{"formula": "tetragonal OTeZr", "sg": "P4/nmm", "case": "F substituting for O, at the chemical potential limit most favorable to the defect", "xc": "r2SCAN+rVV10 with HSE06 band edges", "remark": "further charges may be stable", "energy of formation for net charge +1 with the electron chemical potential at the VBM [eV]": -0.18}